Computed values

crystal; space group; functional; remark; formation energy referenced to the P63mc phases of AlN and GaN [meV/atom]
ordered Al0.25Ga0.75N; P3m1; PBE+D3(BJ); doubtful: it includes the strain energy of another functional's geometry; 6.519